GaLa3 (P63/mmc, hexagonal), Al_Ga, 1 in 6
functional: r2SCAN+SOC
D(E) averaged from about 0.4 eV below to about 0.4 eV above EF: 0.993 states/eV per atom

HfZr3S6 (C2/m)
functional: HSE06
D(E) averaged from about 0.4 eV below to about 0.4 eV above EF: 0.336 states/eV per atom